First-principles data

Q: What does DFT-r2SCAN give for NaPdIO6 (P312)?
A: The ⟨q_Bader⟩(Na) is 0.91 e, the ⟨q_Bader⟩(Pd) is 1.53 e, the ⟨q_Bader⟩(I) is 3.54 e and the ⟨q_Bader⟩(O) is -1.00 e.

Q: What does DFT-r2SCAN give for Ca₈NiIn₂ (C2/m)?
A: The ⟨q_Bader⟩(Ca) is 1.17 e, the ⟨q_Bader⟩(Ni) is -3.38 e and the ⟨q_Bader⟩(In) is -3.00 e.